- ordered Ga0.25Al0.75Sb (11-20) surface (space group R3m), thickness t = 4.4 Å: BLYP+D3 electron affinity 3.1 eV
- elemental silicon (Si) (space group P-1), phosphorus on a lattice site (site 2 of 4), on 1 of 32 sublattice sites: MACE-MPA-0 (machine-learned potential) substitution energy 0.0 eV
- boron monoarsenide (BAs) (space group P3m1), nanosheet, 3 monolayers: PW91 electron affinity 4.4 eV
- scheelite-type BaWO4 (space group I41/a), neutral Ba vacancy, 24-atom cell, from the pure elements: GGA-PBE (remark: doubtful) formation energy 10.8 eV